Computed values

- SrAg2As2 (P4/nmm): r²SCAN average partial charge on strontium by Bader partitioning 1.47 e, average partial charge on silver by Bader partitioning -0.08 e, average partial charge on arsenic by Bader partitioning -0.65 e
- Hf2Au3 (P4/nmm): r²SCAN average partial charge on hafnium by Bader partitioning 1.49 e, average partial charge on gold by Bader partitioning -0.98 e
- Fr2GeAs2 (Ibam): r2SCAN+rVV10 average partial charge on francium by Bader partitioning 0.74 e, average partial charge on germanium by Bader partitioning 0.41 e, average partial charge on arsenic by Bader partitioning -0.94 e
- ZrH2S (R3m): r²SCAN average partial charge on zirconium by Bader partitioning 2.09 e, average partial charge on hydrogen by Bader partitioning -0.52 e, average partial charge on sulfur by Bader partitioning -1.06 e
- Hf2NiN (Cmcm): r²SCAN average partial charge on hafnium by Bader partitioning 1.70 e, average partial charge on nickel by Bader partitioning -1.40 e, average partial charge on nitrogen by Bader partitioning -2.01 e
- Li6CdIn (Amm2): r²SCAN average partial charge on lithium by Bader partitioning 0.84 e, average partial charge on cadmium by Bader partitioning -2.35 e, average partial charge on indium by Bader partitioning -2.66 e
- CoRu4Ir4 (I4/mmm): r²SCAN average partial charge on cobalt by Bader partitioning 0.40 e, average partial charge on ruthenium by Bader partitioning 0.19 e, average partial charge on iridium by Bader partitioning -0.29 e
- Sc2RhPt9 (P4/mmm): r²SCAN average partial charge on scandium by Bader partitioning 1.72 e, average partial charge on rhodium by Bader partitioning 0.31 e, average partial charge on platinum by Bader partitioning -0.42 e
- Ag2CuIn (I-4m2): r²SCAN average partial charge on silver by Bader partitioning -0.20 e, average partial charge on copper by Bader partitioning -0.02 e, average partial charge on indium by Bader partitioning 0.41 e
- CeMoN3 (Pnma): r²SCAN average partial charge on cerium by Bader partitioning 2.08 e, average partial charge on molybdenum by Bader partitioning 2.22 e, average partial charge on nitrogen by Bader partitioning -1.44 e
- RbAgBiCl6 (C2): r2SCAN+rVV10 average partial charge on rubidium by Bader partitioning 0.88 e, average partial charge on silver by Bader partitioning 0.87 e, average partial charge on bismuth by Bader partitioning 1.76 e, average partial charge on chlorine by Bader partitioning -0.58 e
- Ta3ZnC2 (P6_3/mmc): r²SCAN average partial charge on tantalum by Bader partitioning 1.53 e, average partial charge on zinc by Bader partitioning -0.58 e, average partial charge on carbon by Bader partitioning -2.00 e
- LaCeTi2O6 (Pmn2_1): r2SCAN+U average partial charge on lanthanum by Bader partitioning 2.12 e, average partial charge on cerium by Bader partitioning 2.10 e, average partial charge on titanium by Bader partitioning 2.05 e, average partial charge on oxygen by Bader partitioning -1.38 e
- double perovskite Sr2FeWO6: r2SCAN+U average partial charge on strontium by Bader partitioning 1.64 e, average partial charge on iron by Bader partitioning 1.52 e, average partial charge on tungsten by Bader partitioning 3.16 e, average partial charge on oxygen by Bader partitioning -1.33 e
- Ba2RhOF6 (Cc): r²SCAN average partial charge on barium by Bader partitioning 1.74 e, average partial charge on rhodium by Bader partitioning 1.82 e, average partial charge on oxygen by Bader partitioning -0.83 e, average partial charge on fluorine by Bader partitioning -0.74 e
- Ag2CuF4 (Cmmm): r2SCAN+U average partial charge on silver by Bader partitioning 0.76 e, average partial charge on copper by Bader partitioning 1.39 e, average partial charge on fluorine by Bader partitioning -0.73 e
- orthorhombic ZnTa2O6: r²SCAN average partial charge on zinc by Bader partitioning 1.43 e, average partial charge on tantalum by Bader partitioning 3.06 e, average partial charge on oxygen by Bader partitioning -1.26 e
- Ag3ZnCl6 (Cmc2_1): r²SCAN average partial charge on silver by Bader partitioning 0.72 e, average partial charge on zinc by Bader partitioning 1.18 e, average partial charge on chlorine by Bader partitioning -0.56 e
- Ba3Yb2O5Cl2 (I4/mmm): r²SCAN average partial charge on barium by Bader partitioning 1.56 e, average partial charge on ytterbium by Bader partitioning 2.07 e, average partial charge on oxygen by Bader partitioning -1.43 e, average partial charge on chlorine by Bader partitioning -0.82 e
- Fr2Tl3Pb (C2/c): r²SCAN average partial charge on francium by Bader partitioning 0.67 e, average partial charge on thallium by Bader partitioning -0.31 e, average partial charge on lead by Bader partitioning -0.42 e
- CuZn2MnS4 (I-42m): r²SCAN average partial charge on copper by Bader partitioning 0.63 e, average partial charge on zinc by Bader partitioning 0.95 e, average partial charge on manganese by Bader partitioning 1.25 e, average partial charge on sulfur by Bader partitioning -0.95 e
- Ti2O (Cmcm): r²SCAN average partial charge on titanium by Bader partitioning 0.73 e, average partial charge on oxygen by Bader partitioning -1.47 e
- Hf2NiSi2 (P4/mbm): r²SCAN average partial charge on hafnium by Bader partitioning 1.43 e, average partial charge on nickel by Bader partitioning -0.71 e, average partial charge on silicon by Bader partitioning -1.08 e
- InIrSe3 (P3): r²SCAN average partial charge on indium by Bader partitioning 1.19 e, average partial charge on iridium by Bader partitioning 0.23 e, average partial charge on selenium by Bader partitioning -0.47 e
- Mn6O11F (Cm): r2SCAN+U average partial charge on manganese by Bader partitioning 2.04 e, average partial charge on oxygen by Bader partitioning -1.05 e, average partial charge on fluorine by Bader partitioning -0.72 e
- C18H14N2O3 (P-1): r2SCAN+rVV10 average partial charge on carbon by Bader partitioning 0.21 e, average partial charge on hydrogen by Bader partitioning 0.10 e, average partial charge on oxygen by Bader partitioning -1.22 e, average partial charge on nitrogen by Bader partitioning -0.82 e
- Li4CrSbPo2O12 (P1): r²SCAN average partial charge on lithium by Bader partitioning 0.90 e, average partial charge on chromium by Bader partitioning 2.24 e, average partial charge on antimony by Bader partitioning 3.05 e, average partial charge on polonium by Bader partitioning 2.54 e, average partial charge on oxygen by Bader partitioning -1.17 e
- C14H13N3O2 (P-1): r2SCAN+rVV10 average partial charge on carbon by Bader partitioning 0.38 e, average partial charge on hydrogen by Bader partitioning 0.07 e, average partial charge on oxygen by Bader partitioning -1.19 e, average partial charge on nitrogen by Bader partitioning -1.32 e
- BaAuGa2Ge (I-4m2): r²SCAN average partial charge on barium by Bader partitioning 1.27 e, average partial charge on gold by Bader partitioning -0.95 e, average partial charge on gallium by Bader partitioning 0.05 e, average partial charge on germanium by Bader partitioning -0.42 e
- FeNi5Al6 (Cmmm): r²SCAN average partial charge on iron by Bader partitioning -2.03 e, average partial charge on nickel by Bader partitioning -1.83 e, average partial charge on aluminum by Bader partitioning 1.86 e
- RbBS3 (P21/c): r²SCAN average partial charge on rubidium by Bader partitioning 0.85 e, average partial charge on boron by Bader partitioning 1.63 e, average partial charge on sulfur by Bader partitioning -0.83 e
- Mg3Rh4Bi (R-3m): r²SCAN average partial charge on magnesium by Bader partitioning 1.59 e, average partial charge on rhodium by Bader partitioning -1.29 e, average partial charge on bismuth by Bader partitioning 0.36 e